First-principles data

Within v2-sregTM, tetragonal RuFeIr6 (P4/mmm) is found to have a density of states within about 0.4 eV of the Fermi energy of 0.969 states/eV per atom and a highest spin moment of any atom of 2.706 μB. Within PBEsol, orthorhombic Nb2RuIrO8 (Imm2) (+1% (001) biaxial strain) is found to have a density of states within about 0.4 eV of the Fermi energy of 0.310 states/eV per atom, a spin polarization P close to the Fermi level of -20.05 %, a highest spin moment of any atom of 0.541 μB, a strain energy of 2.564 meV atom⁻¹ and a mean in-plane normal stress in the tension-positive convention of 4.011 GPa. Within PBEsol, Y5Ge2O12 (C2/m) (-2.4% uniaxial strain along [100]) is found to have a density of states within about 0.4 eV of the Fermi energy of 0.669 states/eV per atom, a strain energy of 4.953 meV atom⁻¹ and an axial stress under uniaxial loading (tensile positive) of -5.108 GPa. orthorhombic ZrCoSi (Pnma) was studied in r2SCAN+SOC, where its density of states within about 0.4 eV of the Fermi energy equals 0.655 states/eV per atom. Within HSE06, RhSn4 (P3121) (+2% biaxial strain in the (11-20) plane) is found to have a density of states within about 0.4 eV of the Fermi energy of 0.260 states/eV per atom, a strain energy of 8.331 meV atom⁻¹ and a mean in-plane normal stress in the tension-positive convention of 2.816 GPa. Within SOGGA, tetragonal Ti2Ru2CoCuAl2 (P-4m2) (ordered P-4m2 structure with 33% unlike-atom pairs) is found to have a density of states within about 0.4 eV of the Fermi energy of 0.391 states/eV per atom. Within PBEsol, tetragonal Ti4CoNi8Al3 (P4/mmm) (under 8 GPa pressure) is found to have a density of states within about 0.4 eV of the Fermi energy of 0.982 states/eV per atom, a spin polarization P close to the Fermi level of -15.84 % and a highest spin moment of any atom of 1.699 μB. tetragonal LaMnAl6 (P4/mmm) (non-spin-polarized) was studied in PBEsol, where its density of states within about 0.4 eV of the Fermi energy equals 0.791 states/eV per atom and its total energy relative to the ferromagnetically initialized calculation equals 239.1 meV per Mn atom. Rh2MnIn (P4/mmm) (spins parallel) was studied in HSE06, where its density of states within about 0.4 eV of the Fermi energy equals 0.212 states/eV per atom, its spin polarization P close to the Fermi level equals 9.87 % and its highest spin moment of any atom equals 4.163 μB. Within PBEsol, Ta3Si5C8 (P3m1) is found to have a density of states within about 0.4 eV of the Fermi energy of 0.313 states/eV per atom. rhombohedral ZrNb3Se8 (R-3m) (+2.4% (0001) biaxial strain) was studied in r2SCAN+rVV10, where its density of states within about 0.4 eV of the Fermi energy equals 0.566 states/eV per atom, its strain energy equals 12.24 meV atom⁻¹ and its mean in-plane normal stress in the tension-positive convention equals 3.368 GPa. Within HSE06, trigonal Ge3Si2C (P3m1) (+2% (10-10) biaxial strain) is found to have a density of states within about 0.4 eV of the Fermi energy of 0.064 states/eV per atom. rhombohedral GeSi4C2 (R3m) was studied in rev-vdW-DF2, where its density of states within about 0.4 eV of the Fermi energy equals 0.171 states/eV per atom. monoclinic Cr3Pd7 (C2/m) (ferromagnetic configuration) was studied in OFR2, where its density of states within about 0.4 eV of the Fermi energy equals 1.114 states/eV per atom, its spin polarization P close to the Fermi level equals 59.25 % and its highest spin moment of any atom equals 3.309 μB. Within rev-vdW-DF2, trigonal Nb10Sn7 (P-31m) is found to have a density of states within about 0.4 eV of the Fermi energy of 0.672 states/eV per atom. Within TASK, rhombohedral Sb3Al5PAs7 (R3m) is found to have a density of states within about 0.4 eV of the Fermi energy of 0.229 states/eV per atom. trigonal Cu2SnBi (P-3m1) (ordered P-3m1 structure with 25% unlike-atom pairs) was studied in N12, where its density of states within about 0.4 eV of the Fermi energy equals 0.371 states/eV per atom. Within PBEsol, trigonal ZrVN2 (P3m1) (-1% (0001) biaxial strain) is found to have a density of states within about 0.4 eV of the Fermi energy of 0.605 states/eV per atom, a strain energy of 3.378 meV atom⁻¹ and a mean in-plane normal stress in the tension-positive convention of -4.874 GPa. MnRh (Pm-3m) (spins up-up-down) was studied in HSE06, where its density of states within about 0.4 eV of the Fermi energy equals 0.459 states/eV per atom, its spin polarization P close to the Fermi level equals -2.54 % and its highest spin moment of any atom equals 4.115 μB. Experimentally, MnRh (tetragonal CuAu (L1_0) type, P4/mmm) has an ordered moment of 2.3 μB (for Mn, 77 K, neutron diffraction). trigonal TaHf7N4 (P3m1) (-0.8% (0001) biaxial strain) was studied in AM05, where its density of states within about 0.4 eV of the Fermi energy equals 0.591 states/eV per atom. Within PBEsol, NaRuO3 (R-3c) (remark: not the ground state) is found to have a density of states within about 0.4 eV of the Fermi energy of 0.708 states/eV per atom, a spin polarization P close to the Fermi level of 9.35 % and a highest spin moment of any atom of 0.320 μB. tetragonal Zr8Cu2FeNi (P422) (under +3.6% shear between [001] and [110]) was studied in PBEsol, where its density of states within about 0.4 eV of the Fermi energy equals 1.209 states/eV per atom, its strain energy equals 1.950 meV atom⁻¹ and its shear stress component equals 0.979 GPa. Within rVV10, monoclinic VMo3S7Se (Cm) (lattice fixed to that of TaMo3S7Se) is found to have a density of states within about 0.4 eV of the Fermi energy of 0.336 states/eV per atom. cubic Co2AgS4 (Fd-3m) (under 5 GPa pressure) was studied in vdW-DF-C09, where its density of states within about 0.4 eV of the Fermi energy equals 0.527 states/eV per atom. trigonal NbW3Se5Te3 (P3m1) (uniaxially strained by +1.5% along [0001]) was studied in r2SCAN+SOC, where its density of states within about 0.4 eV of the Fermi energy equals 0.257 states/eV per atom. tetragonal CuSn3O4 (P4mm) ((001)-plane biaxial strain: +2%, cell clamped out of plane) was studied in r2SCAN+rVV10, where its density of states within about 0.4 eV of the Fermi energy equals 0.224 states/eV per atom, its strain energy equals 8.612 meV atom⁻¹ and its mean in-plane normal stress in the tension-positive convention equals 4.363 GPa. Within r2SCAN, monoclinic Ru4CoIr7 (C2) (uniaxially strained by -1.2% along [010]) is found to have a density of states within about 0.4 eV of the Fermi energy of 0.936 states/eV per atom, a strain energy of 3.797 meV atom⁻¹ and an axial stress under uniaxial loading (tensile positive) of -7.535 GPa. Within HSE06+D3(BJ), trigonal Hf3ZrSe3Te5 (P3m1) (under 2 GPa pressure) is found to have a density of states within about 0.4 eV of the Fermi energy of 0.170 states/eV per atom. monoclinic CoSn (P21/c) (lattice fixed to that of IrSn) was studied in HSE06 (remark: doubtful: the average over energy may be far from the value at the Fermi level itself, and can even change the other way), where its density of states within about 0.4 eV of the Fermi energy equals 0.297 states/eV per atom. Within r2SCAN-L, orthorhombic ZrCrSi4C6 (Pmm2) (uniaxially strained by -3% along [001]) is found to have a density of states within about 0.4 eV of the Fermi energy of 0.177 states/eV per atom, a spin polarization P close to the Fermi level of 37.98 % and a highest spin moment of any atom of 1.871 μB. Within r2SCAN, orthorhombic CuAu3Ag2In4Sn2 (Amm2) (remark: doubtful: the k-mesh, or the interpolation on it, may be too coarse) is found to have a density of states within about 0.4 eV of the Fermi energy of 0.389 states/eV per atom and a relative energy E_rel (reference: Fmm2 ordering) of 4.010 meV atom⁻¹. ZrTaV4 (I-4m2) was studied in PBEsol (remark: doubtful: the average over energy may be far from the value at the Fermi level itself, and can even change the other way), where its density of states within about 0.4 eV of the Fermi energy equals 1.484 states/eV per atom.